Simulation summary

crystal	symmetry	system	theory	remark	result
monoclinic HfO2	P21/c	interstitial B, net spin 1 μB at charge 0 and 0 μB at charge -1	HISS	one charge is never the lowest (negative U); one vibration describes it poorly; such values missed their lab check	Huang Rhys factor (charge 0, from the geometry of charge -1) 29; effective phonon energy (charge 0, along the 0/-1 configuration coordinate) 55 meV; Huang Rhys factor (charge -1, from the geometry of charge 0) 36; effective phonon energy (charge -1, along the 0/-1 configuration coordinate) 31 meV
gas-phase dissociation Ta(NtBu)Cl3 → Ta(NtBu)Cl2 + Cl	-	-	PBE0-D3(BJ)//ωB97X-D3(BJ)	not checked against measurements	bond dissociation energy at 0 K 4.90 eV
Ta	Im-3m, No. 229	freestanding 1.17-nm-thick (110)-oriented thin film, 5 atomic layers, with 6.5 O atoms/nm² adsorbed in an ordered layer on the top face, 300 K, current along [001]	PBEsol + non-self-consistent spin-orbit coupling on rescaled r²SCAN geometries	not checked against measurements	ballistic conductance per width (Fermi level shifted by -0.2 eV) 20.6 G₀/nm; ballistic conductance per width (Fermi level shifted by -0.1 eV) 21.0 G₀/nm; ballistic conductance per width (Fermi level shifted by +0.1 eV) 20.3 G₀/nm; ballistic conductance per width (Fermi level shifted by +0.2 eV) 18.7 G₀/nm
a-InGaZnO (In:Ga:Zn = 2:3:1)	-	O atom (bonded to 3 Ga; 3.57 Å from the defect) at an O vacancy (charge +2; the missing O was bonded to 1 In, 2 Ga and 1 Zn; nearest metals Ga at 1.9 Å, Ga at 2.2 Å, Zn at 2.3 Å, In at 2.7 Å and Ga at 3.0 Å)	LAK on r²SCAN geometries	such values missed their lab check; a learned potential made the glass	quadrupole coupling C_Q of ¹⁷O 4.91 MHz
ZrN	Fm-3m, No. 225	copper diffusion by exchange with a vacancy, on Zr's site, paired with a vacancy of Zr	optB86b-vdW on r²SCAN geometries	not checked against measurements; activation energies built on it missed their lab check	migration barrier (in all three dimensions) 3.07 eV; top of the highest hop in which the guest moves (above the lowest guest-vacancy pair) 3.07 eV
S substituting for Co at the coincidence interface of Si-terminated CoSi2(111) with Ta-terminated WC-type TaN(0001)	-	substituting for Co 0.7 Å from the interface plane, one solute atom per 0.86 nm², matched at 7:12 surface cells, rotated by 10.9°, TaN strained by -2.2% and -2.2%	r2SCAN meta-GGA	not checked against measurements; an idealized interface, with no sites tried inside the TaN	segregation energy from a substitutional site in bulk CoSi2 (negative if bound) 1.31 eV
the gas-phase reaction AgBr → Ag + Br	-	-	ωB97M(2)//PBE0-D3(BJ)	-	bond dissociation enthalpy at 298 K 276.2 kJ/mol
rearranged form of amorphous Si3N4 with NH2 and NH, after replacing 0.9 NH2 per nm² by Cl	-	reaction NH2(surface) + HCl(g) → Cl(surface) + NH3(g), 1.16 nm² cell	rev-vdW-DF2//r²SCAN+rVV10	not checked against measurements; its edge-sharing tetrahedra may be unusually reactive; one patch of a glass that a learned potential made	mean reaction energy (from zero up to this coverage) -0.57 eV
MoCl5 on fully dehydroxylated α-quartz SiO2(0001), closed by siloxane bridges	-	coverage 0.70 per nm², intact	HSE06-D3//r²SCAN+rVV10	not checked against measurements	adsorption energy (negative if bound) -0.65 eV
In-Ga-O in the amorphous phase (In:Ga at. ratio 3:1)	-	O atom (neighbours Ga at 1.88 Å (which has 4 O), Ga at 1.88 Å (3 O), In at 2.13 Å (6 O); 2.85 Å from the defect) at an O vacancy (charge +1; the missing O was bonded to 2 In and 1 Ga; nearest metals Ga at 1.8 Å, In at 2.1 Å, In at 2.7 Å, In at 2.9 Å and In at 3.7 Å)	HSE06 on r²SCAN geometries	not checked against measurements; a learned potential made the glass; this form is never the stable one in HSE06	isotropic ¹⁷O hyperfine coupling -64.7 MHz; principal ¹⁷O hyperfine value (smallest in size) -52.3 MHz; principal ¹⁷O hyperfine value (middle in size) -52.6 MHz; principal ¹⁷O hyperfine value (largest in size) -89.3 MHz
gaseous GeF(NH2)	-	name: amidofluorogermanium	binary-encounter-Bethe (BEB) theory on Hartree-Fock orbitals with an ωB97M-V threshold	not checked against measurements	peak total electron-impact ionization cross section 6.44 Å²; electron energy at the peak of the ionization cross section 81 eV
clean (111) surface of platinum	-	etch step CH3F(g) → CH3 (on 1 Pt) + F (on 1 Pt) (CH3F breaking its C-F bond), 1.07 nm² cell	rev-vdW-DF2//r²SCAN+rVV10	not checked against measurements; its electronic state is in doubt	adsorption energy before reaction (negative if bound) -0.20 eV; reaction energy (from the separated reactants to the product) -0.16 eV
gas-phase ligand exchange Ru(C2H5)Cp(CO)2 + AlH3 → RuH(C2H5)(CO)2 + AlH2Cp	-	-	ωB97X-D3(BJ)	-	transition-state entropy at 298 K and 1 bar (relative to the separated reactants, singlet path, step 1 of 2) -159.2 J/(mol K); zero-point contribution to the transition-state enthalpy (relative to the separated reactants, singlet path, step 1 of 2) 6.3 kJ/mol
MoO2F2 adsorbed on Mo(110) precovered with 23.2 B per nm²	-	1.12 nm² cell	optB88-vdW//rev-vdW-DF2	the same calculation in rev-vdW-DF2 missed its lab check on clean surfaces	adsorption energy (negative if bound) -0.49 eV
an O vacancy near the interface of Al2O3 on Al0.25Ga0.75N(0001)	-	2.9 Å into the amorphous Al2O3 from interface 2, the N face, (000-1), of Al0.25Ga0.75N against Al2O3, at a site bonded to 3 Al, Fermi level at the VBM of Al0.25Ga0.75N, against O2 molecules	HISS	one site in one model; includes a wider rearrangement of the stack; a lower structure may be missing; not checked against measurements	formation energy (charge +2) 1.42 eV
C	Fd-3m	B on C's site next to a vacancy of C, charge -1, spin 1, about C3v symmetry	DD-PBE0 on HSE06 geometries	-	net spin on all the B atoms -0.07 electrons; net spin on all the C atoms 2.06 electrons
a-InGaZnO (In:Ga:Zn = 1:3:6)	-	Zn atom (neighbours O at 1.85, 1.90 and 1.99 Å; nearest metal Zn at 2.95 Å; 2.43 Å from the defect) at an O vacancy (charge +1; the missing O was bonded to 1 In, 1 Ga and 1 Zn; nearest metals In at 2.1 Å, Ga at 2.2 Å, Zn at 2.4 Å, Zn at 3.2 Å and Ga at 3.2 Å)	HSE06 on r²SCAN geometries	a learned potential made the glass; it may ionize in a larger cell; this form is never the stable one in HSE06	net s spin on the atom (in its PAW sphere) 0.003 electrons; net p spin on the atom (in its PAW sphere) 0.006 electrons; net d spin on the atom (in its PAW sphere) 0.006 electrons
gas-phase reaction Rh(EtCp)(cod) → Rh(cyclo[C(CH2)CHCHCHCH])(cod) + CH3	-	cod: 1,5-cyclooctadiene	r²SCAN+rVV10//PBE0-D3(BJ)	not checked against measurements	reaction enthalpy at 298 K 292.5 kJ/mol
gaseous CH3OO	-	name: methylperoxyl radical	B2GP-PLYP-D3(BJ)//ωB97X-D3(BJ)	not checked against measurements	vertical ionization energy 10.55 eV; vertical electron affinity 0.54 eV; anion vertical detachment energy 1.47 eV
Ni(Me-amd)2 adsorbed on Ni/Si-terminated NiSi(111) precovered with 2.6 Si per nm²	-	1.54 nm² cell, Me-amd: N,N'-dimethylacetamidinate	rev-vdW-DF2	the surface itself rearranges	net Bader charge on the adsorbate -1.17 e; work function change on adsorption -1.65 eV; highest harmonic wavenumber of the adsorbate 3071 cm-1
the reaction SiH2Cl2* → SiHCl2* + H* on Si-terminated CoSi2(111) precovered with 16.1 Si per nm²	-	1.12 nm² cell	harmonic transition-state theory on RPBE//rev-vdW-DF2	the reactant is unbound in this method, so this means little	log10 of the forward rate constant in s⁻¹ (200 °C) 5.2; log10 of the forward rate constant in s⁻¹ (300 °C) 6.4; log10 of the forward rate constant in s⁻¹ (400 °C) 7.3
clean ruthenium (0001) surface	-	butanoic acid adsorbed, 1.01 nm² cell, gas at 10 Pa	transition-state theory on r²SCAN+rVV10	-	log10 of the equilibrium fractional coverage by the intact molecule, ignoring reactions (250 °C) -1.3
amorphous TiO2 surface with an OH density of 4.1 nm⁻²	-	reaction O-[C3H9Si]* + Ru(EtCp)2 → O-Ru(EtCp)* + [C3H9Si]EtCp (Ru(EtCp)2 = bis(ethylcyclopentadienyl)ruthenium) at a full inhibitor layer of (dimethylamino)trimethylsilane (bound by SiMe3(NMe2) + H* → SiC3H9* + C2H7N; 3.4 per nm²), 1.46 nm² cell, gas at 10 Pa	transition-state theory on HSE06-D3(BJ)//r²SCAN+rVV10	not checked against measurements; a higher saddle may lie on the way; one patch of a glass that a learned potential made; with estimated vibrations	Arrhenius activation energy of the reaction from the adsorbed state (250 °C) 4.41 eV; log10 of the rate constant of the reaction from the adsorbed state in s⁻¹ (250 °C) -29.8; log10 of the reverse rate constant in s⁻¹ (250 °C) 4.5; log10 of the reaction probability per collision (250 °C) -41.6
wurtzite ZnO	-	Si(Zn), charge +2	r2SCAN meta-GGA	-	displacement of Si from the lattice site 0.01 Å
7 at.% F-doped silica glass (SiOF) modeled as Si36F8O68	-	reaction Si-O + H2O → Si-OH + H-O of one molecule with one Si-O bond, at one 1.62 Å bond picked for a low transition state, with the attacked Si bonded to 1 F and 3 O, and the leaving O to 2 Si at an angle of 135° to the bond, in the product	r²SCAN+rVV10	the glass is a bond-switching model	distance from the attacked Si to the leaving O 2.85 Å; distance from the attacked Si to the molecule's O 1.60 Å; distance from the molecule's O to the transferred H 3.50 Å; distance from the leaving O to the transferred H 0.97 Å
4H-SiC (P63mc) doped with 7.6×10²⁰ cm⁻³ B (1.56% of the C sublattice)	-	periodic array of neutral dopants, site beside 4 Si (quasi-cubic), at the undoped r2SCAN lattice, site symmetry 3m, no spin-orbit coupling	HSE06 on r²SCAN geometries	not checked against measurements; another form is close in energy, and other methods may prefer it; its carriers are neither clearly free nor bound; the valence band edge is ill-defined	theoretical mean energy of the lowest minority-spin impurity band in the gap (above the valence band edge) 0.070 eV; theoretical bottom of the lowest minority-spin impurity band in the gap (above the valence band edge) -0.06 eV; theoretical top of the lowest minority-spin impurity band in the gap (above the valence band edge) 0.47 eV; filling of the lowest minority-spin impurity band in the gap 76 %; share on B of the lowest minority-spin impurity band in the gap 20 %; share on B's neighbors of the lowest minority-spin impurity band in the gap 20 %
the gas-phase dissociative ionization e⁻ + IrCp(CO)(NCMe) → IrCp(NCMe)⁺ + CO + 2 e⁻	-	NCMe: acetonitrile	ωB97M-V//ωB97X-D3(BJ)	not checked against measurements; far from the other functionals	thermochemical threshold energy at 0 K 8.19 eV
diamond cubic Si	Fd-3m	Ag on Si's site next to interstitial H, charge +1, spin 1/2, about C1 symmetry, nucleus: Si with 4 Si at 2.33 to 2.36 Å, 6.14 Å from the atom with the most spin	r²SCAN on HSE06 geometries	the isotropic part lacks core polarization	isotropic ²⁹Si hyperfine coupling a -11.1 MHz; axial ²⁹Si hyperfine coupling b (A∥ = a + 2b) -3.93 MHz
Cu3Au	Pm-3m, No. 221	SISF on (111), with a shift of 1/3[-1-12], under 3% compressive strain along the plane's normal, counting the work against that constant stress	LDA on r²SCAN geometries	the same calculation in r2SCAN missed its lab check	fault energy 90.9 mJ/m²
gas-phase dissociative ionization e⁻ + TMDSO → (CH3)2SiHOSi(CH3)2⁺ + H + 2 e⁻	-	parent molecule: 1,1,3,3-tetramethyldisiloxane	r²SCAN-D4//ωB97X-D3(BJ)	not checked against measurements	thermochemical threshold energy at 0 K 9.75 eV
bare Cu(111) substrate	-	ordered monolayer of the phosphonic acid C11H25O3P (R-PO(OH)2 → RPO3H* + ½ H2, R = undecyl)	r²SCAN+rVV10 on rev-vdW-DF2 geometries	this kind of calculation missed its lab check	packing density with the lowest energy per molecule (out of 3.64, 4.55 and 5.21) 3.64 molecules/nm²
magnesium-doped wurtzite ZnO (25% of cation sites) with dopants filling consecutive basal planes in turn	-	stress-free, Zn36Mg12O48 cell	r²SCAN+rVV10	the same calculation in HSE06 missed its lab check	theoretical band gap (counting any defect levels) 1.66 eV